{"compound": "amorphous oxide with a metal composition of In:Ga:Zn = 3:1:1", "system": "O atom (bonded to 3 In and 1 Ga; 2.70 Å from the defect) at an O vacancy holding one H (charge +1; as H on metal; the missing O was bonded to 3 In; nearest metals In at 2.1 Å, In at 2.1 Å, In at 2.1 Å, Ga at 3.5 Å and In at 3.8 Å)", "method": "LAK on r2SCAN geometries", "remark": "such values missed their lab check; a learned potential made the glass", "quadrupole coupling C_Q of ¹⁷O [MHz]": 2.21}
{"compound": "low-density amorphous structure of InGaZnO4 at 5.24 grams per cubic centimetre", "system": "O atom (bonded to 2 In and 2 Zn at 2.02 to 2.23 Å), defect-free, quenched sample 4", "method": "r²SCAN", "remark": "such values missed their lab check; a learned potential made the glass", "quadrupole coupling C_Q of ¹⁷O [MHz]": 1.57, "field-gradient asymmetry η": 0.46}
{"compound": "amorphous oxide with a metal composition of In:Ga:Zn = 1:3:2", "system": "O atom (bonded to 2 In and 1 Ga; 3.93 Å from the defect) at an O vacancy holding one H (charge -1; as H on metal; the missing O was bonded to 1 In and 2 Ga; nearest metals Ga at 1.5 Å, Ga at 1.7 Å, In at 2.7 Å, Zn at 3.1 Å and In at 3.5 Å)", "method": "r²SCAN", "remark": "such values missed their lab check; a learned potential made the glass; metals trap two of the electrons, and in HSE06 such forms are almost never as stable as charge +1", "quadrupole coupling C_Q of ¹⁷O [MHz]": 5.56, "field-gradient asymmetry η": 0.39}
{"compound": "amorphous In-Ga-Zn oxide (In:Ga:Zn = 5:1:6)", "system": "O atom (bonded to 2 In and 2 Zn; 3.10 Å from the defect) at interstitial H (charge -1; as a hydroxyl; nearest metals Zn at 2.4 Å, Zn at 2.5 Å, In at 2.7 Å, Zn at 2.9 Å and Zn at 3.3 Å)", "method": "r²SCAN", "remark": "such values missed their lab check; a learned potential made the glass; it may ionize in a larger cell; metals trap two of the electrons, and in HSE06 such forms are almost never as stable as charge +1; the sign means little, as η is near 1", "quadrupole coupling C_Q of ¹⁷O [MHz]": -0.95, "field-gradient asymmetry η": 1}
{"compound": "amorphous GaZnO_x (Ga/Zn = 1/1)", "system": "O atom (bonded to 2 Ga and 2 Zn at 1.87 to 2.10 Å), defect-free, quenched sample 2", "method": "LAK on r2SCAN geometries", "remark": "such values missed their lab check; a learned potential made the glass", "quadrupole coupling C_Q of ¹⁷O [MHz]": 2.88}
{"compound": "amorphous oxide with a metal composition of In:Ga:Zn = 4:2:3", "system": "O atom (bonded to 2 In and 1 Zn at 1.94 to 2.06 Å), defect-free, quenched sample 5", "method": "LAK on r2SCAN geometries", "remark": "such values missed their lab check; a learned potential made the glass; the sign means little, as η is near 1", "quadrupole coupling C_Q of ¹⁷O [MHz]": -5.07}
{"compound": "amorphous oxide with a metal composition of In:Ga:Zn = 4:1:1", "system": "O atom (bonded to 2 In and 1 Ga; 1.80 Å from the defect) at interstitial H (charge +1; as a hydroxyl; nearest metals Zn at 2.5 Å, In at 2.6 Å, Ga at 2.6 Å, In at 2.7 Å and In at 3.0 Å)", "method": "LAK on r2SCAN geometries", "remark": "such values missed their lab check; a learned potential made the glass", "quadrupole coupling C_Q of ¹⁷O [MHz]": -2.65}
{"compound": "amorphous In-Ga-Zn oxide (In:Ga:Zn = 1:3:6)", "system": "O atom (neighbours Ga at 1.80 Å (which has 4 O), Zn at 1.93 Å (4 O), Zn at 1.99 Å (4 O); 3.05 Å from the defect) at interstitial H (charge -1; as H on metal; nearest metals Ga at 1.6 Å, Zn at 2.0 Å, Zn at 2.1 Å, Zn at 3.2 Å and Zn at 3.3 Å)", "method": "r²SCAN", "remark": "such values missed their lab check; a learned potential made the glass; usually not the lowest form at this charge", "quadrupole coupling C_Q of ¹⁷O [MHz]": 4.79, "field-gradient asymmetry η": 0.73}
{"compound": "amorphous oxide with a metal composition of In:Ga:Zn = 1:1:2", "system": "O atom (bonded to 2 In and 1 Zn; 2.87 Å from the defect) at interstitial H (charge -1; as a hydroxyl; nearest metals Ga at 2.5 Å, In at 2.7 Å, Ga at 2.8 Å, In at 3.0 Å and Zn at 3.1 Å)", "method": "r²SCAN", "remark": "such values missed their lab check; a learned potential made the glass; the structure isn't a minimum in HSE06; metals trap two of the electrons, and in HSE06 such forms are almost never as stable as charge +1; includes a lasting rearrangement of the glass", "quadrupole coupling C_Q of ¹⁷O [MHz]": 5.64, "field-gradient asymmetry η": 0.21}
{"compound": "amorphous GaZnO_x (Ga/Zn = 1/5)", "system": "O atom (bonded to 1 Ga and 3 Zn; 3.22 Å from the defect) at interstitial H (charge +1; as a hydroxyl; nearest metals Zn at 2.4 Å, Zn at 2.5 Å, Zn at 2.5 Å, Zn at 2.6 Å and Zn at 2.6 Å)", "method": "HSE06 on r2SCAN geometries", "remark": "such values missed their lab check; a learned potential made the glass; the sign means little, as η is near 1", "quadrupole coupling C_Q of ¹⁷O [MHz]": -2.10}
{"compound": "Ga2O3 in the amorphous state", "system": "O atom (bonded to 3 Ga; 3.30 Å from the defect) at an O vacancy holding two H (charge 0; as two H on metals; the missing O was bonded to 3 Ga; nearest metals Ga at 1.6 Å, Ga at 1.8 Å, Ga at 2.7 Å, Ga at 2.8 Å and Ga at 3.4 Å)", "method": "LAK on r2SCAN geometries", "remark": "such values missed their lab check; a learned potential made the glass", "quadrupole coupling C_Q of ¹⁷O [MHz]": 5.62}
{"compound": "amorphous oxide with a metal composition of In:Ga:Zn = 2:1:2", "system": "O atom (bonded to 1 Ga and 3 Zn; 2.72 Å from the defect) at an O vacancy holding one H (charge +1; as H on metal; the missing O was bonded to 1 In, 1 Ga and 2 Zn; nearest metals Zn at 2.0 Å, Zn at 2.0 Å, Ga at 2.2 Å, In at 2.9 Å and Zn at 3.1 Å)", "method": "r²SCAN", "remark": "such values missed their lab check; a learned potential made the glass; includes a lasting rearrangement of the glass", "quadrupole coupling C_Q of ¹⁷O [MHz]": -4.06, "field-gradient asymmetry η": 0.45}
{"compound": "amorphous In-Ga oxide (In:Ga = 1:2)", "system": "O atom (bonded to 1 In and 2 Ga at 1.89 to 2.25 Å), defect-free, quenched sample 2", "method": "LAK on r2SCAN geometries", "remark": "such values missed their lab check; a learned potential made the glass", "quadrupole coupling C_Q of ¹⁷O [MHz]": -3.05}
{"compound": "amorphous InGaO_x (In/Ga = 1/1)", "system": "O atom (bonded to 1 In and 2 Ga at 1.82 to 2.18 Å), defect-free, quenched sample 3", "method": "r2SCAN with semicore states", "remark": "such values missed their lab check; a learned potential made the glass", "quadrupole coupling C_Q of ¹⁷O [MHz]": 4.63}
{"compound": "amorphous oxide with a metal composition of In:Ga:Zn = 2:3:1", "system": "O atom (bonded to 3 In; 3.58 Å from the defect) at interstitial H (charge -1; as a hydroxyl; nearest metals Ga at 2.4 Å, In at 2.6 Å, Ga at 2.6 Å, In at 3.0 Å and Zn at 3.1 Å)", "method": "LAK on r2SCAN geometries", "remark": "such values missed their lab check; a learned potential made the glass; metals trap two of the electrons, and in HSE06 such forms are almost never as stable as charge +1", "quadrupole coupling C_Q of ¹⁷O [MHz]": 3.18}
{"compound": "amorphous oxide with a metal composition of In:Ga:Zn = 2:2:1", "system": "O atom (bonded to 3 In and 1 Ga; 2.68 Å from the defect) at interstitial H (charge -1; as H on metal; nearest metals Ga at 1.8 Å, In at 2.0 Å, In at 2.7 Å, In at 3.0 Å and Ga at 3.0 Å)", "method": "LAK on r2SCAN geometries", "remark": "such values missed their lab check; a learned potential made the glass; usually not the lowest form at this charge", "quadrupole coupling C_Q of ¹⁷O [MHz]": 3.13}
{"compound": "amorphous InZnO_x (In/Zn = 1/1)", "system": "O atom (bonded to 3 In and 1 Zn; 3.53 Å from the defect) at an O vacancy (charge 0; the missing O was bonded to 4 In; nearest metals In at 1.7 Å, In at 2.2 Å, In at 2.3 Å, In at 2.6 Å and Zn at 3.1 Å)", "method": "LAK on r2SCAN geometries", "remark": "such values missed their lab check; a learned potential made the glass; includes a lasting rearrangement of the glass", "quadrupole coupling C_Q of ¹⁷O [MHz]": -2.08}